DFT results

Q: What does vdW-DF-cx give for AsGa5N3P (space group Imm2)?
A: The average DOS within approximately ±0.2 eV of the Fermi level is 0.071 states/eV per atom.

Task: estimate the PBEsol result for Sc4O2SbTe (space group P-6m2).
Answer: average DOS within approximately ±0.2 eV of the Fermi level 0.437 states/eV per atom, VRH shear modulus G 50.35 GPa, polycrystalline Young's modulus (Hill) 131.4 GPa, second-order elastic constant C11 149.9 GPa, second-order elastic constant C12 91.12 GPa and second-order elastic constant C13 83.34 GPa

Q: What does SCAN+rVV10 give for C3SiTaTi (space group P3m1)?
A: The average DOS within approximately ±0.2 eV of the Fermi level is 0.470 states/eV per atom.

Task: estimate the HSEsol result for Al4LaY (space group F-43m).
Answer: average DOS within approximately ±0.2 eV of the Fermi level 0.590 states/eV per atom

Task: estimate the LDA result for Ge2LaTiZn (space group I-4m2).
Answer: average DOS within approximately ±0.2 eV of the Fermi level 0.840 states/eV per atom and maximum atom-resolved spin moment 0.000 μ_B

Q: What does PBEsol give for CMgNiRh2 (space group P4/mmm)?
A: The average DOS within approximately ±0.2 eV of the Fermi level is 0.278 states/eV per atom, the VRH shear modulus G is 102.0 GPa, the polycrystalline Young's modulus (Hill) is 264.2 GPa, the second-order elastic constant C11 is 422.1 GPa, the second-order elastic constant C12 is 133.4 GPa and the second-order elastic constant C13 is 121.6 GPa.

Task: estimate the optB86b-vdW result for Mn3Pd (space group Pm-3m).
Answer: average DOS within approximately ±0.2 eV of the Fermi level 1.302 states/eV per atom, average v_F 3.213 10⁵ m/s, spin polarization near the Fermi level 16.29 % and maximum atom-resolved spin moment 0.478 μ_B

Task: estimate the MS-B86bl result for InIrZnZr (space group F-43m) (+2% uniaxial strain along [110], other dimensions held).
Answer: average DOS within approximately ±0.2 eV of the Fermi level 0.229 states/eV per atom, average v_F 2.740 10⁵ m/s, energy relative to the unstrained structure 4.986 meV per atom and longitudinal stress in uniaxial tension (+) or compression (−) 4.604 GPa

Task: estimate the HSEsol+SOC result for AgBaGaZn2 (space group Imm2) (at 1 GPa).
Answer: average DOS within approximately ±0.2 eV of the Fermi level 0.353 states/eV per atom

Q: What does PBEsol+D3(BJ) give for C3GeSi4 (space group P-43m) (+3% biaxial strain in the (001) plane, other dimensions held) (remark: doubtful: the k-mesh, or the interpolation on it, may be too coarse)?
A: The average DOS within approximately ±0.2 eV of the Fermi level is 0.138 states/eV per atom.

Q: What does N12 give for In3BN2P2 (space group Pm) (on the lattice of Ga3BN2P2)?
A: The average DOS within approximately ±0.2 eV of the Fermi level is 0.054 states/eV per atom.

Task: estimate the PBEsol result for Al2ScTiZn4 (space group P4/mmm).
Answer: average DOS within approximately ±0.2 eV of the Fermi level 0.651 states/eV per atom, spin polarization near the Fermi level 16.03 %, second-order elastic constant C11 147.1 GPa, second-order elastic constant C12 54.04 GPa, second-order elastic constant C13 91.27 GPa and second-order elastic constant C33 121.6 GPa

Task: estimate the HSE06 result for trigonal barium disilicide (space group P-3m1) (+1.5% biaxial strain in the (10-10) plane, other dimensions held).
Answer: average DOS within approximately ±0.2 eV of the Fermi level 0.187 states/eV per atom, average v_F 6.052 10⁵ m/s, energy relative to the unstrained structure 4.460 meV per atom and average in-plane normal stress (+ tensile, − compressive) 1.867 GPa

Task: estimate the optB88-vdW result for Al3RuSn2Ti3 (space group P-62m).
Answer: average DOS within approximately ±0.2 eV of the Fermi level 0.737 states/eV per atom

Task: estimate the HSE06 result for Ni2In-type Mg2Sn (space group P63/mmc).
Answer: average DOS within approximately ±0.2 eV of the Fermi level 0.350 states/eV per atom

Q: What does PBEsol give for BaPd2P4 (space group I4/mmm)?
A: The average DOS within approximately ±0.2 eV of the Fermi level is 0.281 states/eV per atom.

Task: estimate the vdW-DF-C09 result for CaCrF6 (space group R-3).
Answer: average DOS within approximately ±0.2 eV of the Fermi level 0.938 states/eV per atom, spin polarization near the Fermi level 100 % and maximum atom-resolved spin moment 1.820 μ_B

Task: estimate the r2SCAN+D3(BJ) result for ordered NbS1.5Se0.5 (space group Pm).
Answer: average DOS within approximately ±0.2 eV of the Fermi level 0.760 states/eV per atom

Q: What does HSE06 give for Sr3ZnO (space group Pm-3m)?
A: The average DOS within approximately ±0.2 eV of the Fermi level is 0.636 states/eV per atom.

Q: What does LDA give for lanthanum trialuminide (LaAl3) (space group Pmmn)?
A: The average DOS within approximately ±0.2 eV of the Fermi level is 0.343 states/eV per atom.

Task: estimate the r2SCAN+D3(BJ) result for 1T-tantalum disulfide.
Answer: average DOS within approximately ±0.2 eV of the Fermi level 0.502 states/eV per atom and average v_F 5.355 10⁵ m/s

Q: What does PBEsol give for Hg2Ag3 (space group C2/m)?
A: The average DOS within approximately ±0.2 eV of the Fermi level is 0.262 states/eV per atom, the VRH shear modulus G is 24.73 GPa, the polycrystalline Young's modulus (Hill) is 68.50 GPa, the isotropic Poisson ratio (VRH) is 0.385, the isotropic aggregate V_P is 3.167 km/s and the polycrystalline shear wave velocity is 1.371 km/s.

Task: estimate the PBEsol result for PdPt3Zn4 (space group P4/mmm) (on the lattice of PdAu3Zn4).
Answer: average DOS within approximately ±0.2 eV of the Fermi level 0.467 states/eV per atom

Task: estimate the mBEEF result for CaAl3Ge (space group Cm) (on the lattice of CaGa3Ge).
Answer: average DOS within approximately ±0.2 eV of the Fermi level 0.268 states/eV per atom